Computed values

* h-boron nitride, B_N-C_N associate: HSE (remark: B_N–C_N(-3) may not be converged) Eb (isolated defects minus complex) for EF at the CBM -1.83 eV
* (10-11)-oriented Ni₅Ba₆O₁₅ surface (R32, #155), top layer O, then BaO, from the bulk band edges: HSE VBM depth below vacuum 5.10 eV
* HgMg₄S₅ (R3m, #160), point defect Sᵢ, in the growth that favours it most: r2SCAN with HSE06 band edges formation energy (EF = Eg/2) 1.34 eV
* RhTa₂Se₆ (C2/m, #12): r2SCAN+rVV10 calculated monolayer band gap 0.00 eV
* hafnia (Pca2₁, #29), F_O-Si_Hf associate: HSE Eb (isolated defects minus complex) for Fermi level at the host's own trapped hole's level 0.11 eV, Eb (isolated defects minus complex) for EF at midgap 0.79 eV, Eb (isolated defects minus complex) for neutral defects 1.20 eV
* TiPtS₄ (P2/m, #10): HSE calculated monolayer band gap 1.32 eV
* (11-20)-oriented h-yttrium indium oxide surface, top layer O, then 2 O, 3 In, 2 O, O and Y₆O₆: r²SCAN outward displacement of the outermost O atoms relative to the slab centre -0.06 Å
* Cu2Cd0.75Zn0.25GeS4 (Pmn21), random alloy: HSE calculated VBM–CBM gap 1.70 eV